Compound & Space group & Case & Theory & Longest distance from Se to its first shell of neighbours [Å] & Strain normal to the (001) plane [%] \\
\hline
Ge3 Se3 Sn1 Te1 & Pm, monoclinic & ε_biax = -4.5% in the (001) plane & rev-vdW-DF2 & 3.014 & 3.497 \\
zinc selenogallate (ZnGa2Se4) & Ama2, orthorhombic & ε_biax = -1% in the (001) plane & DFT-PBEsol & 2.489 & 1.006 \\
ordered GeS0.25Se0.75 & Pm, monoclinic & ε_biax = +3.6% in the (001) plane & rev-vdW-DF2 & 2.635 & -1.580 \\
cobalt monoselenide (CoSe) & Cmcm, orthorhombic & ε_biax = -1% in the (001) plane & DFT-PBE & 2.456 & 0.605 \\